Computed values

[r²SCAN on HSE06 geometries] m-hafnia, v_O-H_i, charge -2, spin 1/2, on the O site with 4 Hf at a mean 2.20 Å, about C1 symmetry, nucleus: Hf with 7 O at 2.05 to 2.33 Å and 1 H at 2.49 Å, 5.67 Å from the atom with the most spin (remark: hardly checked against measurements for such a metal; the orbital term is left out, and may be large; the isotropic part lacks core polarization): A_iso(¹⁷⁷Hf) = 11.5 MHz, ¹⁷⁷Hf anisotropic hyperfine parameter b (A∥ = a + 2b) = 0.19 MHz